Calculated properties

Compound, Space group, System, Functional, ΔV/V0 at 30% tensile strain [%], ΔV/V0 at 32.5% tensile strain [%]
gallium antimonide, F-43m, under [100] uniaxial tensile stress, r2SCAN, 15.3, 14.7